HSE06 gives the (210) surface of LaInF6 (space group Fm-3m) (ending in F over F, F, LaInF2 and F, from the bulk band edges) an IP of 11.8 eV.